First-principles data

Si(110) surface with its remaining dangling bonds terminated by H, reaction SiHCl3(g) → SiHCl2* + Cl* (dissociative adsorption) at two bonded surface atoms (bare Ge and bare Ge), surface cell area 1.25 nm² / transition-state theory on HSE06-D3(BJ)//r²SCAN+rVV10 with a CCSD(T) cluster correction (remark: r2SCAN+rVV10 missed its lab check on barriers) / log10 of the rate constant of crossing the barrier in s⁻¹ (from the adsorbed state, 800 °C): 9.2 / log10 of the rate constant of crossing the barrier in s⁻¹ (from the adsorbed state, 1000 °C): 9.6
clean Si(001)-(2×1) modelled with a four-dimer supercell, reaction Si2H6(g) → Si2H5* + H* (dissociative adsorption) at the two atoms of one dimer (bare Si and bare Si), surface cell area 1.18 nm² / transition-state theory on rev-vdW-DF2//r²SCAN+rVV10 (remark: r2SCAN+rVV10 missed its lab check on barriers) / log10 of the rate constant of crossing the barrier in s⁻¹ (from the adsorbed state, 800 °C): 11.3 / log10 of the rate constant of crossing the barrier in s⁻¹ (from the adsorbed state, 1000 °C): 11.4
amorphous SiO2 with 4.1 Si-CH3 per nm², etch step (*O)3Si(CH3) + HF(g) + H2O(g) → (*O)3SiF + CH4(g) + H2O(g) (HF replacing CH3, with H2O as the proton's relay), at a site where one Si atom starts bonded to O at 1.62, O at 1.64, O at 1.67, C at 1.85 Å, 1.45 nm² cell / transition-state theory on ωB97M-V//r²SCAN+rVV10 with a CCSD(T) cluster correction (remark: r2SCAN+rVV10 missed its lab check on barriers; a lower path may exist; may include the release of crowding strain; one patch of a glass that a learned potential made; one site of one small amorphous model) / log10 of the rate constant of crossing the barrier in s⁻¹ (from the adsorbed state, 25 °C): -30.2 / log10 of the rate constant of crossing the barrier in s⁻¹ (from the adsorbed state, 250 °C): -12.6 / log10 of the rate constant of crossing the barrier in s⁻¹ (from the adsorbed state, 600 °C): -3.3